DFT results

## Nd2Te3 [Pnma], (101) surface, ending in Te over Te and Te, from the bulk band edges
r²SCAN+rVV10 results
remark: 4f levels left out
ionization energy: 5.37 eV